Cu3Ga2Sc (P63/mmc, hexagonal) was studied in r2SCAN meta-GGA, where its unscreened free-carrier plasma energy ħω_p equals 4.92 eV, its unscreened plasma energy (minimum over polarisation directions) equals 2.89 eV, its lowest-energy plasmon equals 14.22 eV, its quasi-static Q_LSPR (−ε_1/ε_2) at 633 nm equals 0.36, its solar absorptivity of the opaque material equals 35 % and its luminous transmittance T_lum for a 10 nm thin film equals 23 %.
Within r2SCAN meta-GGA, Pt6SnTe2 (I4mm, tetragonal) is found to have an unscreened free-carrier plasma energy ħω_p of 2.85 eV, an unscreened plasma energy (minimum over polarisation directions) of 1.15 eV, a lowest-energy plasmon of 14.46 eV, a solar absorptivity of the opaque material of 42 %, a luminous transmittance T_lum for a 10 nm thin film of 18 % and a hyperbolic bandwidth of 0.00 eV.
Within r2SCAN meta-GGA, NiRuTi2 (P4/mmm, tetragonal) is found to have an unscreened free-carrier plasma energy ħω_p of 3.28 eV, an unscreened plasma energy (minimum over polarisation directions) of 2.99 eV, a lowest-energy plasmon of 14.55 eV, a solar absorptivity of the opaque material of 45 %, a luminous transmittance T_lum for a 10 nm thin film of 21 % and a hyperbolic bandwidth of 0.00 eV.
Ti8C3N (P63mc) was studied in r2SCAN meta-GGA, where its unscreened free-carrier plasma energy ħω_p equals 1.76 eV, its unscreened plasma energy (minimum over polarisation directions) equals 1.58 eV, its lowest-energy plasmon equals 17.14 eV, its quasi-static Q_LSPR (−ε_1/ε_2) at 633 nm equals 0.07, its solar absorptivity of the opaque material equals 47 % and its luminous transmittance T_lum for a 10 nm thin film equals 33 %.
Within r2SCAN meta-GGA, Zr4Ni2Ga5 (P2/m) is found to have an unscreened free-carrier plasma energy ħω_p of 3.44 eV, an unscreened plasma energy (minimum over polarisation directions) of 2.65 eV, a lowest-energy plasmon of 15.80 eV, a solar absorptivity of the opaque material of 44 %, a luminous transmittance T_lum for a 10 nm thin film of 20 % and a hyperbolic bandwidth of 0.00 eV.
Ga4Sn (C2/m, monoclinic) was studied in r2SCAN meta-GGA, where its unscreened free-carrier plasma energy ħω_p equals 6.85 eV, its unscreened plasma energy (minimum over polarisation directions) equals 5.92 eV, its lowest-energy plasmon equals 13.63 eV, its quasi-static Q_LSPR (−ε_1/ε_2) at 633 nm equals 1.1, its solar absorptivity of the opaque material equals 21 % and its luminous transmittance T_lum for a 10 nm thin film equals 13 %.
Ba2O6PtY (Fm-3m, cubic) was studied in r2SCAN meta-GGA, where its unscreened free-carrier plasma energy ħω_p equals 1.59 eV, its lowest-energy plasmon equals 0.82 eV, its width Δ(ħω) of the transparency band above the plasmon equals 0.60 eV, its solar absorptivity of the opaque material equals 84 %, its luminous transmittance T_lum for a 10 nm thin film equals 91 % and its interband ε_2 averaged over 800–2500 nm equals 0.65.
Fe2PdRh (P4/mmm, tetragonal) was studied in r2SCAN meta-GGA, where its unscreened free-carrier plasma energy ħω_p equals 5.82 eV, its quasi-static Q_LSPR (−ε_1/ε_2) at 633 nm equals 0.03, its solar absorptivity of the opaque material equals 38 %, its luminous transmittance T_lum for a 10 nm thin film equals 19 %, its hyperbolic bandwidth equals 0.00 eV and its interband ε_2 averaged over 800–2500 nm equals 28.
MoNb4Ti (P-3m1, trigonal) was studied in r2SCAN meta-GGA, where its unscreened free-carrier plasma energy ħω_p equals 6.17 eV, its lowest-energy plasmon equals 10.81 eV, its quasi-static Q_LSPR (−ε_1/ε_2) at 633 nm equals 0.21, its solar absorptivity of the opaque material equals 30 %, its luminous transmittance T_lum for a 10 nm thin film equals 21 % and its hyperbolic bandwidth equals 0.00 eV.
Within r2SCAN meta-GGA, InPd4Pt (Cmmm, orthorhombic) is found to have an unscreened free-carrier plasma energy ħω_p of 4.74 eV, an unscreened plasma energy (minimum over polarisation directions) of 4.18 eV, a lowest-energy plasmon of 21.72 eV, a quasi-static Q_LSPR (−ε_1/ε_2) at 633 nm of 0.62, a solar absorptivity of the opaque material of 32 % and a luminous transmittance T_lum for a 10 nm thin film of 25 %.
ordered YAs0.5P0.5 (P4/mmm, tetragonal) was studied in r2SCAN meta-GGA, where its unscreened free-carrier plasma energy ħω_p equals 1.57 eV, its unscreened plasma energy (minimum over polarisation directions) equals 1.52 eV, its lowest-energy plasmon equals 10.92 eV, its solar absorptivity of the opaque material equals 63 %, its luminous transmittance T_lum for a 10 nm thin film equals 41 % and its hyperbolic bandwidth equals 0.00 eV.
Within r2SCAN meta-GGA, BaGa2Pt5 (Immm, orthorhombic) is found to have an unscreened free-carrier plasma energy ħω_p of 4.18 eV, an unscreened plasma energy (minimum over polarisation directions) of 3.56 eV, a lowest-energy plasmon of 23.15 eV, a solar absorptivity of the opaque material of 41 %, a luminous transmittance T_lum for a 10 nm thin film of 17 % and a hyperbolic bandwidth of 0.00 eV.